First-principles data

With r2SCAN+rVV10, we obtain for ZrO2 in the antipolar Pbca structure, dual-substituted on the cation sublattice with 6.25% Ge and 6.25% Ti (fully relaxed, single Zr28Ge2Ti2O64 SQS) a Ge effective coordination number of 5.3, an average bond length of Ge of 1.918 Å, a Zr effective coordination number of 6.8, an average bond length of Zr of 2.144 Å, a Ti effective coordination number of 6.0 and an average bond length of Ti of 2.019 Å.